Computed values

At the HSE06@PBE level, SiO2 (space group Cmce) shows a theoretical band gap of 7.20 eV. When SiO2 (phase not stated) is measured, the band gap is 9.0 eV (300 K).

At the GLLB-SC level, phosphorus(III) iodide (space group R-3) (at 2 GPa) shows a hole eff. mass (directional harmonic avg.) of 1.515 m₀.

According to MACE-MPA-0 (machine-learned potential), Ge2Ru (space group Cmce) has a shear modulus (VRH average) of 35.51 GPa, a Hill Young's modulus EH of 98.04 GPa, a Poisson's ratio (Hill) of 0.380, a longitudinal sound velocity vl (polycrystalline) of 4.740 km s⁻¹, a transverse sound velocity vt of the polycrystalline aggregate of 2.083 km s⁻¹ and a Debye temperature (elastic) of 274.1 K.

According to LDA, Cr3MoN2 (space group Imm2) (on the lattice of Ti3MoN2) (remark: doubtful) has an electronic DOS in a window of about ±0.2 eV centered on the Fermi energy of 0.859 states/eV per atom.